With vdW-DF-cx, we obtain for arsenic incorporated on the germanium sublattice (next to 2 Ge and 2 Sn) in Sn₃SiGe₂ (space group Imm2) (with 10% arsenic) a density of states within about 0.4 eV of the Fermi level of 0.157 states/eV per atom.
With DFT (r2SCAN), we obtain for the neutral antimony vacancy in InGa₂N₂Sb (space group Cm) (30-atom supercell) a density of states within about 0.4 eV of the Fermi level of 0.113 states/eV per atom.
Calculations on Ti₅NiBPbSi (space group Pm) with DFT (PBE) yield a density of states within about 0.4 eV of the Fermi level of 0.973 states/eV per atom.
Calculations on a neutral W vacancy in NbWCN (space group Pmm2) (32-atom cell) with DFT (PBE) yield a density of states within about 0.4 eV of the Fermi level of 0.283 states/eV per atom.
Calculations on the neutral antimony vacancy (site 2 of 5) in In₂Ga₄AsSb₅ (space group Pm) (24-atom supercell) with r2SCAN+SOC yield a density of states within about 0.4 eV of the Fermi level of 0.145 states/eV per atom.
With DFT (PBE), we obtain for gallium incorporated on the silicon sublattice (next to 1 Si and 3 Sn) in ordered Sn₀.₅Ge₀.₂₅Si₀.₂₅ (space group P3m1) (with 12.5% gallium) a density of states within about 0.4 eV of the Fermi level of 0.149 states/eV per atom.
Calculations on HfTi₂N₃ (space group P-3m1) with DFT-LDA yield a density of states within about 0.4 eV of the Fermi level of 0.370 states/eV per atom.
With DFT-LDA, we obtain for Tl substituting for In in InAl3C3 (space group P-6m2) (1 in 4) a density of states within about 0.4 eV of the Fermi level of 0.255 states/eV per atom.
With DFT (PBE), we obtain for W₄GaS₈ (space group F-43m) (remark: doubtful) a density of states within about 0.4 eV of the Fermi level of 0.373 states/eV per atom.
Calculations on CuSeS (space group Pmn2₁) with DFT (r2SCAN) yield a density of states within about 0.4 eV of the Fermi level of 0.455 states/eV per atom.
Calculations on PbSi₅Ge₆ (space group P3m1) with DFT (PBE) yield a density of states within about 0.4 eV of the Fermi level of 0.113 states/eV per atom.
With DFT (r2SCAN), we obtain for Fe substituting for Cu in NiCuAl2 (space group Cm) (25% Fe) a density of states within about 0.4 eV of the Fermi level of 0.297 states/eV per atom, a spin polarisation near the Fermi level of -16.52 %, a net spin moment of the cell of 1.72 μB and a largest spin moment on one atom of 1.944 μB.